* non-crystalline Si₂N₂O with functional groups at areal densities of 1.7 nm⁻² (NH₂), 3.4 nm⁻² (OH) and 3.4 nm⁻² (NH), etch step (*NH)2(*O)Si(OH) + HF(g) + H2O(g) → (*NH)(*O)SiF(OH) + *NH2 + H2O(g) (HF breaking the Si-N back bond, with H2O as the proton's relay), Si center, neighbors before reaction O (1.62 Å), O (1.66 Å), N (1.70 Å) and N (1.73 Å), scission of the 1.73 Å bond, 1.18 nm² cell: HSE06-D3(BJ)//r2SCAN+rVV10 (remark: its edge-sharing tetrahedra may be unusually reactive; one patch of a glass that a learned potential made; one site of one small amorphous model; the surface is metastable, as it has a lower form) computed HOMO–LUMO gap of the thin slab after the step (including surface states, any gaseous product removed) 5.22 eV, highest occupied energy level of the slab relative to vacuum after the reaction step and removal of any gaseous product -6.29 eV, bottom of the slab's unoccupied states relative to vacuum at the end of the step, with any evolved gas removed -1.07 eV
* Si(100) (clean, p(2×2), buckled dimers), etch step ClF3(g) → ClF (near the surface, with no covalent bond to it) + 2 F (each on 1 Si) (ClF3 breaking its Cl-F bond), simulation cell of 1.18 nm²: HSE06-D3(BJ)//r2SCAN+rVV10 (remark: its k-points omit Γ, so the gap may be too wide) computed E_gap (thin slab, incl. surface states, before reaction) 0.80 eV, energy of the highest occupied state of the initial slab, referenced to vacuum -5.51 eV, lowest unoccupied orbital energy of the initial slab on the absolute vacuum scale -4.71 eV, computed band gap of the thin slab with adsorbed products, including surface states 0.94 eV
* β-Si₃N₄(0001) with 6.0 × 10¹⁴ NH₂/cm² and 6.0 × 10¹⁴ NH/cm², etch step (*N)2(*NH)Si(OH) + HCl(g) → (*N)2SiCl(OH)···*NH2 (HCl adding across the Si-N back bond (to *NH)), simulation cell of 1.50 nm²: HSE06-D3(BJ)//r2SCAN+rVV10 computed E_gap (thin slab, incl. surface states, before reaction) 4.39 eV, energy of the highest occupied state of the initial slab, referenced to vacuum -5.08 eV, lowest unoccupied orbital energy of the initial slab on the absolute vacuum scale -0.69 eV
* bare siloxane-terminated α-quartz SiO₂(0001), reaction H2S → SH* + H* (dissociative adsorption), in-plane supercell area of 1.44 nm²: HSE06-D3(BJ)//r2SCAN+rVV10 (remark: one edge is a state of the slab's back; the saddle covers only part of the step; the saddle may be that of another motion) computed E_gap (thin slab, incl. surface states, TS) 4.98 eV
* Si₀.₅Ge₀.₅(100)(2×1) with two Cl per dimer (one on each atom), etch step (*Ge)SiCl3 + HCl(g) → *GeH + SiCl4(g) (HCl breaking the last Si-Ge back bond; once the site has reacted with 2 HCl), initial coordination shell of the reacting Si: 3 Cl at 2.03, 2.03 and 2.04 Å plus 1 Ge at 2.43 Å, scissile bond 2.43 Å, supercell area 1.22 nm²: HSE06-D3(BJ)//r2SCAN+rVV10 (remark: includes the strain of a crowded layer; its k-points omit Γ, so the gap may be too wide; may include the relief of strain in an etched pit; one random arrangement of the alloy; other bonds change too) computed HOMO–LUMO gap of the thin slab after the step (including surface states, any gaseous product removed) 2.02 eV, highest occupied energy level of the slab relative to vacuum after the reaction step and removal of any gaseous product -6.59 eV, bottom of the slab's unoccupied states relative to vacuum at the end of the step, with any evolved gas removed -4.57 eV
* bare amorphous InGaZnO4, etch step *ZnCl + HCl(g) → *ZnCl-Cl + H (on 1 O) (HCl splitting its H-Cl bond; once the site has reacted with 1 HCl), at a site with one Zn that starts bonded to O at 1.96, O at 1.97, O at 2.05 and Cl at 2.30 Å, 1.16 nm² cell: r2SCAN+rVV10 (remark: one patch of a glass that a learned potential made; the reference surface relaxed to a lower form) computed E_gap (thin slab, incl. surface states, before reaction) 1.74 eV, computed electronic gap of the thin slab model at the TS geometry, counting surface states 1.72 eV, computed band gap of the thin slab with adsorbed products, including surface states 1.61 eV
* clean Si(001)-2×1, strained by −1.5% in its plane, neutral C atom on Si's site, 2.29 nm² cell: r2SCAN+rVV10 (remark: its k-points omit Γ, so the gap may be too wide) computed gap of the thin slab with its surface states (with C in the sixth atomic layer) 0.64 eV, computed gap of the thin slab with its surface states (with C in the ninth atomic layer) 0.64 eV
* F/H-terminated AlN(101̄0) (one F per surface Al, one H per surface N), etch step *AlF + *NH + HF(g) + HF(g) → *AlF-F + *NH-H + HF(g) (HF splitting its H-F bond over AlF and NH, with a second HF as the proton's relay), simulation cell of 0.93 nm²: HSE06-D3(BJ)//r2SCAN+rVV10 computed E_gap (thin slab, incl. surface states, before reaction) 6.05 eV, energy of the highest occupied state of the initial slab, referenced to vacuum -9.18 eV, lowest unoccupied orbital energy of the initial slab on the absolute vacuum scale -3.14 eV, computed electronic gap of the thin slab model at the TS geometry, counting surface states 6.00 eV, computed HOMO–LUMO gap of the thin slab after the step (including surface states, any gaseous product removed) 6.00 eV, highest occupied energy level of the slab relative to vacuum after the reaction step and removal of any gaseous product -9.05 eV
* (110) face of In₀.₅Ga₀.₅As with no preadsorbed species, etch step HF(g) → F (on 1 In) + H (on 1 As) (HF splitting its H-F bond, starting over In and As), simulation cell of 1.46 nm²: HSE06-D3(BJ)//r2SCAN+rVV10 (remark: its k-points omit Γ, so the gap may be too wide; the alloy is an ordered stand-in) computed E_gap (thin slab, incl. surface states, before reaction) 1.97 eV, energy of the highest occupied state of the initial slab, referenced to vacuum -5.54 eV, lowest unoccupied orbital energy of the initial slab on the absolute vacuum scale -3.57 eV, computed electronic gap of the thin slab model at the TS geometry, counting surface states 2.00 eV, computed band gap of the thin slab with adsorbed products, including surface states 2.00 eV
* clean Si(001)-2×1, with its top layer of Sb, reaction In (adatom) + Sb (top layer) → In (top layer) + Sb (adatom) (incorporation of an adatom), in-plane supercell area of 2.36 nm²: HSE06-D3(BJ)//r2SCAN+rVV10 (remark: its k-points omit Γ, so the gap may be too wide) computed gap of the thin slab with its surface states (with In in the top layer, and the Sb atom that it displaced as an adatom nearby) 1.09 eV, highest occupied level of the slab (with In in the top layer, and the Sb atom that it displaced as an adatom nearby, relative to vacuum) -5.29 eV, lowest unoccupied level of the slab (with In in the top layer, and the Sb atom that it displaced as an adatom nearby, relative to vacuum) -4.20 eV
* F-covered Ge(111) with one adatom bound to each topmost Ge, etch step (*Ge)3GeF + HF(g) → (*Ge)2GeF2 + *GeH (HF breaking the Ge-Ge back bond), simulation cell of 1.25 nm²: HSE06-D3(BJ)//r2SCAN+rVV10 (remark: its k-points omit Γ, so the gap may be too wide) computed electronic gap of the thin slab model at the TS geometry, counting surface states 1.73 eV, computed band gap of the thin slab with adsorbed products, including surface states 1.73 eV